DFT results

Q: What does PBEsol give for the (001) surface of Ir2Be3 (space group I4/mmm)?
A: The work function is 4.00 eV.

Task: estimate the r2SCAN result for the (01-12) surface of LiCa2Pd3 (space group R-3m).
Answer: work function 3.01 eV

Q: What does r2SCAN give for the (105) surface of Re$_{2}$Ta$_{2}$V (space group P4/mmm, #123)?
A: The work function is 4.81 eV.

Q: What does r2SCAN give for the (110) surface of PrOs4B4 (space group P42/n)?
A: The work function is 3.14 eV.